CuAgHgSiSe$_2$Te$_2$ (Aem2) by MACE-MPA-0+D3(BJ) (machine-learned potential) (remark: doubtful: the cell and its end members may not have kept one structure) => energy of mixing from Cu2HgSiSe2Te2 and Ag2HgSiSe2Te2 in the Aem2 structure -13.14 meV/atom